PdNi2Ge2 (Pm, #6), (010)-oriented surface, 9.2 Å thick film by HSE06 => vacuum work function 4.7 eV
TaNb4Ge3 (C2/c), neutral Ta-on-Nb antisite, 32-atom cell by r2SCAN => D(E) averaged from about 0.4 eV below to about 0.4 eV above E_F 0.508 states/eV per atom
Y4CuIn (P21/m, #11), (010)-oriented surface, 13.9 Å thick film by r2SCAN => calculated energy gap 0.0 eV
TiNiAl2 (Cmcm, #63) by MACE-MPA-0 (machine-learned potential) => Hill shear modulus 51.04 GPa, isotropic Young's modulus in the Voigt–Reuss–Hill (VRH) scheme 132.9 GPa, ν_VRH 0.302, v_L (polycrystal) 6.243 km s⁻¹, polycrystalline transverse sound velocity 3.327 km s⁻¹, θ_D from elastic constants 454.3 K
CaBi (P4/mmm, #123), (110)-oriented surface, 5.2 Å thick film by r2SCAN => vacuum work function 3.9 eV
TiMo2NbTe8 (Pmm2, #25) by rev-vdW-DF2 => D(E) averaged from about 0.4 eV below to about 0.4 eV above E_F 0.689 states/eV per atom
CaLa2P (R-3m, #166) by HSE06 => D(E) averaged from about 0.2 eV below to about 0.2 eV above E_F 1.163 states/eV per atom, Fermi-surface average of v_F 2.185 10⁵ m/s
Sc2S2BrI (Pmm2, #25), Te_Br center, 1 of 4 replaced by r2SCAN+D3(BJ) => total magnetic moment per cell 1 μB, maximum spin magnetic moment on a single atom 0.549 μB
Rh2PdPtO4 (P2/m, #10) by PBEsol => D(E) averaged from about 0.4 eV below to about 0.4 eV above E_F 0.240 states/eV per atom, RhPdO2–RhPtO2 mixing energy (R-3m endmembers as reference) 1.045 meV atom⁻¹
calcium scandium oxide (Cmcm, #63), In_Ca center, 1 of 6 replaced by AM05 (remark: doubtful: it includes the strain energy of another functional's geometry) => ΔE_sub 5.1 eV
Cs2N3Br (P4/mbm, #127) by PBEsol => calculated widest band gap in the vicinity of the Fermi level 4.069 eV, calculated gap between the highest occupied and lowest unoccupied levels 4.069 eV
Ca2Y2Au3 (R-3m, #166), (10-11)-oriented surface, 8.5 Å thick film by PBEsol => surface energy 0.9 J/m2